Simulation summary

Ti3IrS8 (R-3m, No. 166) was studied in r2SCAN+rVV10, where its Fermi-level DOS projected onto Ti 3d orbitals (per eV per Ti atom) equals 0.24, its Fermi-level DOS projected onto Ir 5d orbitals (per eV per Ir atom) equals 1.12 and its Fermi-level DOS projected onto S 3p orbitals (per eV per S atom) equals 0.46.
Sr3Ag2Ge3 (Cmcm, No. 63) was studied in r2SCAN meta-GGA, where its Fermi-level DOS projected onto Sr 4d orbitals (per eV per Sr atom) equals 0.37, its Fermi-level DOS projected onto Ag 4d orbitals (per eV per Ag atom) equals 0.068, its Fermi-level DOS projected onto Ge 4s orbitals (per eV per Ge atom) equals 0.011 and its Fermi-level DOS projected onto Ge 4p orbitals (per eV per Ge atom) equals 0.67.
Within r2SCAN meta-GGA, Hf4C2TeS (P-6m2, No. 187) is found to have a Fermi-level DOS projected onto Hf 5d orbitals (per eV per Hf atom) of 0.28, a Fermi-level DOS projected onto C 2p orbitals (per eV per C atom) of 0.030, a Fermi-level DOS projected onto Te 5s orbitals (per eV per Te atom) of 0.006, a Fermi-level DOS projected onto Te 5p orbitals (per eV per Te atom) of 0.033 and a Fermi-level DOS projected onto S 3p orbitals (per eV per S atom) of 0.021.
MgTi5Co6 (Immm) was studied in r2SCAN meta-GGA, where its Fermi-level DOS projected onto Ti 3d orbitals (per eV per Ti atom) equals 0.45 and its Fermi-level DOS projected onto Co 3d orbitals (per eV per Co atom) equals 0.14.
Within r2SCAN+rVV10, Y4BiSb2Se (P2/m, No. 10) is found to have a Fermi-level DOS projected onto Y 4d orbitals (per eV per Y atom) of 0.39, a Fermi-level DOS projected onto Bi 6s orbitals (per eV per Bi atom) of 0.002, a Fermi-level DOS projected onto Bi 6p orbitals (per eV per Bi atom) of 0.078, a Fermi-level DOS projected onto Sb 5s orbitals (per eV per Sb atom) of 0.002, a Fermi-level DOS projected onto Sb 5p orbitals (per eV per Sb atom) of 0.067 and a Fermi-level DOS projected onto Se 4p orbitals (per eV per Se atom) of 0.046.
La2RhGa (P21/m) was studied in r2SCAN meta-GGA, where its Fermi-level DOS projected onto La 5d orbitals (per eV per La atom) equals 0.73, its Fermi-level DOS projected onto La 4f orbitals (per eV per La atom) equals 0.094, its Fermi-level DOS projected onto Rh 4d orbitals (per eV per Rh atom) equals 0.24, its Fermi-level DOS projected onto Ga 4s orbitals (per eV per Ga atom) equals 0.065 and its Fermi-level DOS projected onto Ga 4p orbitals (per eV per Ga atom) equals 0.63.
PdAu4 (C2/m, No. 12) was studied in r2SCAN meta-GGA, where its Fermi-level DOS projected onto Pd 4d orbitals (per eV per Pd atom) equals 0.32 and its Fermi-level DOS projected onto Au 5d orbitals (per eV per Au atom) equals 0.082.
Within r2SCAN meta-GGA, FePdPt (C2/c, No. 15) is found to have a Fermi-level DOS projected onto Fe 3d orbitals (per eV per Fe atom) of 0.56, a Fermi-level DOS projected onto Pd 4d orbitals (per eV per Pd atom) of 0.30 and a Fermi-level DOS projected onto Pt 5d orbitals (per eV per Pt atom) of 0.38.
Ba2SnGeSe5 (Cmc21, No. 36) was studied in r2SCAN+rVV10, where its Fermi-level DOS projected onto Ba 5d orbitals (per eV per Ba atom) equals 0.055, its Fermi-level DOS projected onto Sn 5s orbitals (per eV per Sn atom) equals 0.48, its Fermi-level DOS projected onto Sn 5p orbitals (per eV per Sn atom) equals 0.10, its Fermi-level DOS projected onto Ge 4s orbitals (per eV per Ge atom) equals 0.068, its Fermi-level DOS projected onto Ge 4p orbitals (per eV per Ge atom) equals 0.10 and its Fermi-level DOS projected onto Se 4p orbitals (per eV per Se atom) equals 0.25.
Within r2SCAN meta-GGA, VGaAl2 (I-4m2, No. 119) is found to have a Fermi-level DOS projected onto V 3d orbitals (per eV per V atom) of 0.59, a Fermi-level DOS projected onto Ga 4s orbitals (per eV per Ga atom) of 0.001, a Fermi-level DOS projected onto Ga 4p orbitals (per eV per Ga atom) of 0.026 and a Fermi-level DOS projected onto Al 3p orbitals (per eV per Al atom) of 0.016.
Within r2SCAN meta-GGA, CrAl2 (Cmcm, No. 63) is found to have a Fermi-level DOS projected onto Cr 3d orbitals (per eV per Cr atom) of 0.53 and a Fermi-level DOS projected onto Al 3p orbitals (per eV per Al atom) of 0.11.
Within r2SCAN meta-GGA, Zr2Rh2Au (P4/mbm, No. 127) is found to have a Fermi-level DOS projected onto Zr 4d orbitals (per eV per Zr atom) of 0.91, a Fermi-level DOS projected onto Rh 4d orbitals (per eV per Rh atom) of 0.35 and a Fermi-level DOS projected onto Au 5d orbitals (per eV per Au atom) of 0.066.
Within r2SCAN meta-GGA, Ir2Al9 (P21/c, No. 14) is found to have a Fermi-level DOS projected onto Ir 5d orbitals (per eV per Ir atom) of 0.15 and a Fermi-level DOS projected onto Al 3p orbitals (per eV per Al atom) of 0.16.
Sr5Ge4 (Pnma) was studied in r2SCAN meta-GGA, where its Fermi-level DOS projected onto Sr 4d orbitals (per eV per Sr atom) equals 0.35, its Fermi-level DOS projected onto Ge 4s orbitals (per eV per Ge atom) equals 0.004 and its Fermi-level DOS projected onto Ge 4p orbitals (per eV per Ge atom) equals 0.64.
Within r2SCAN meta-GGA, VCrMn2 (Fm-3m, No. 225) is found to have a Fermi-level DOS projected onto V 3d orbitals (per eV per V atom) of 0.23, a Fermi-level DOS projected onto Cr 3d orbitals (per eV per Cr atom) of 0.31 and a Fermi-level DOS projected onto Mn 3d orbitals (per eV per Mn atom) of 0.13.
Within r2SCAN meta-GGA, NpCoC2 (Amm2) is found to have a Fermi-level DOS projected onto Np 6d orbitals (per eV per Np atom) of 0.099, a Fermi-level DOS projected onto Np 5f orbitals (per eV per Np atom) of 0.82, a Fermi-level DOS projected onto Co 3d orbitals (per eV per Co atom) of 0.50 and a Fermi-level DOS projected onto C 2p orbitals (per eV per C atom) of 0.065.
V2WP3 (Pmc21) was studied in r2SCAN meta-GGA, where its Fermi-level DOS projected onto V 3d orbitals (per eV per V atom) equals 0.81, its Fermi-level DOS projected onto W 5d orbitals (per eV per W atom) equals 0.52 and its Fermi-level DOS projected onto P 3p orbitals (per eV per P atom) equals 0.094.
Within r2SCAN meta-GGA, AgGa4Al (C2/c, No. 15) is found to have a Fermi-level DOS projected onto Ag 4d orbitals (per eV per Ag atom) of 0.073, a Fermi-level DOS projected onto Ga 4s orbitals (per eV per Ga atom) of 0.10, a Fermi-level DOS projected onto Ga 4p orbitals (per eV per Ga atom) of 0.30 and a Fermi-level DOS projected onto Al 3p orbitals (per eV per Al atom) of 0.29.
Within r2SCAN meta-GGA, RhPdSn (Pnma, No. 62) is found to have a Fermi-level DOS projected onto Rh 4d orbitals (per eV per Rh atom) of 0.79, a Fermi-level DOS projected onto Pd 4d orbitals (per eV per Pd atom) of 0.38, a Fermi-level DOS projected onto Sn 5s orbitals (per eV per Sn atom) of 0.062 and a Fermi-level DOS projected onto Sn 5p orbitals (per eV per Sn atom) of 0.36.
Within r2SCAN meta-GGA, BaPdPtAl2 (P4/nmm, No. 129) is found to have a Fermi-level DOS projected onto Ba 5d orbitals (per eV per Ba atom) of 0.60, a Fermi-level DOS projected onto Pd 4d orbitals (per eV per Pd atom) of 0.21, a Fermi-level DOS projected onto Pt 5d orbitals (per eV per Pt atom) of 0.27 and a Fermi-level DOS projected onto Al 3p orbitals (per eV per Al atom) of 0.65.
Cu3Ag2In8 (Cmmm) was studied in r2SCAN meta-GGA, where its Fermi-level DOS projected onto Cu 3d orbitals (per eV per Cu atom) equals 0.088, its Fermi-level DOS projected onto Ag 4d orbitals (per eV per Ag atom) equals 0.053, its Fermi-level DOS projected onto In 5s orbitals (per eV per In atom) equals 0.12 and its Fermi-level DOS projected onto In 5p orbitals (per eV per In atom) equals 0.30.
Within r2SCAN meta-GGA, HfCu5Au6 (Immm, No. 71) is found to have a Fermi-level DOS projected onto Hf 5d orbitals (per eV per Hf atom) of 0.74, a Fermi-level DOS projected onto Cu 3d orbitals (per eV per Cu atom) of 0.087 and a Fermi-level DOS projected onto Au 5d orbitals (per eV per Au atom) of 0.075.
Ba5Sr2Au2 (P-3m1) was studied in r2SCAN meta-GGA, where its Fermi-level DOS projected onto Ba 5d orbitals (per eV per Ba atom) equals 1.12, its Fermi-level DOS projected onto Sr 4d orbitals (per eV per Sr atom) equals 0.65 and its Fermi-level DOS projected onto Au 5d orbitals (per eV per Au atom) equals 0.019.
La2Pt3AuGe4 (P-4m2, No. 115) was studied in r2SCAN meta-GGA, where its Fermi-level DOS projected onto La 5d orbitals (per eV per La atom) equals 0.63, its Fermi-level DOS projected onto La 4f orbitals (per eV per La atom) equals 0.11, its Fermi-level DOS projected onto Pt 5d orbitals (per eV per Pt atom) equals 0.29, its Fermi-level DOS projected onto Au 5d orbitals (per eV per Au atom) equals 0.13, its Fermi-level DOS projected onto Ge 4s orbitals (per eV per Ge atom) equals 0.077 and its Fermi-level DOS projected onto Ge 4p orbitals (per eV per Ge atom) equals 0.35.
TaMoCo6 (P-6m2, No. 187) was studied in r2SCAN meta-GGA, where its Fermi-level DOS projected onto Ta 5d orbitals (per eV per Ta atom) equals 0.24, its Fermi-level DOS projected onto Mo 4d orbitals (per eV per Mo atom) equals 0.47 and its Fermi-level DOS projected onto Co 3d orbitals (per eV per Co atom) equals 0.55.
Ba2MgPt2Sn3 (Cm, No. 8) was studied in r2SCAN meta-GGA, where its Fermi-level DOS projected onto Ba 5d orbitals (per eV per Ba atom) equals 0.49, its Fermi-level DOS projected onto Pt 5d orbitals (per eV per Pt atom) equals 0.17, its Fermi-level DOS projected onto Sn 5s orbitals (per eV per Sn atom) equals 0.037 and its Fermi-level DOS projected onto Sn 5p orbitals (per eV per Sn atom) equals 0.38.
Within r2SCAN meta-GGA, LaMgSn (P4/nmm) is found to have a Fermi-level DOS projected onto La 5d orbitals (per eV per La atom) of 0.75, a Fermi-level DOS projected onto La 4f orbitals (per eV per La atom) of 0.051, a Fermi-level DOS projected onto Sn 5s orbitals (per eV per Sn atom) of 0.019 and a Fermi-level DOS projected onto Sn 5p orbitals (per eV per Sn atom) of 0.056.
Within r2SCAN+rVV10, Sn6TeSe2S3 (C2/m, No. 12) is found to have a Fermi-level DOS projected onto Sn 5s orbitals (per eV per Sn atom) of 0.011, a Fermi-level DOS projected onto Sn 5p orbitals (per eV per Sn atom) of 0.029, a Fermi-level DOS projected onto Te 5s orbitals (per eV per Te atom) of 0.005, a Fermi-level DOS projected onto Te 5p orbitals (per eV per Te atom) of 0.029, a Fermi-level DOS projected onto Se 4p orbitals (per eV per Se atom) of 0.014 and a Fermi-level DOS projected onto S 3p orbitals (per eV per S atom) of 0.017.
Within r2SCAN meta-GGA, Sc2Ti2Sn2O (I4/mmm, No. 139) is found to have a Fermi-level DOS projected onto Sc 3d orbitals (per eV per Sc atom) of 0.86, a Fermi-level DOS projected onto Ti 3d orbitals (per eV per Ti atom) of 0.72, a Fermi-level DOS projected onto Sn 5s orbitals (per eV per Sn atom) of 0.007, a Fermi-level DOS projected onto Sn 5p orbitals (per eV per Sn atom) of 0.23 and a Fermi-level DOS projected onto O 2p orbitals (per eV per O atom) of 0.063.
Within r2SCAN meta-GGA, TiTa2Ir (P42/mmc, No. 131) is found to have a Fermi-level DOS projected onto Ti 3d orbitals (per eV per Ti atom) of 0.62, a Fermi-level DOS projected onto Ta 5d orbitals (per eV per Ta atom) of 0.51 and a Fermi-level DOS projected onto Ir 5d orbitals (per eV per Ir atom) of 0.30.
Sc5Pt2Sb (I4/mcm, No. 140) was studied in r2SCAN meta-GGA, where its Fermi-level DOS projected onto Sc 3d orbitals (per eV per Sc atom) equals 0.80, its Fermi-level DOS projected onto Pt 5d orbitals (per eV per Pt atom) equals 0.092, its Fermi-level DOS projected onto Sb 5s orbitals (per eV per Sb atom) equals 0.009 and its Fermi-level DOS projected onto Sb 5p orbitals (per eV per Sb atom) equals 0.090.
Within r2SCAN+U, PbFe2PaO8 (I-4m2, No. 119) is found to have a Fermi-level DOS projected onto Pb 6s orbitals (per eV per Pb atom) of 0.008, a Fermi-level DOS projected onto Pb 6p orbitals (per eV per Pb atom) of 0.022, a Fermi-level DOS projected onto Fe 3d orbitals (per eV per Fe atom) of 0.37, a Fermi-level DOS projected onto Pa 6d orbitals (per eV per Pa atom) of 0.027, a Fermi-level DOS projected onto Pa 5f orbitals (per eV per Pa atom) of 0.21 and a Fermi-level DOS projected onto O 2p orbitals (per eV per O atom) of 0.40.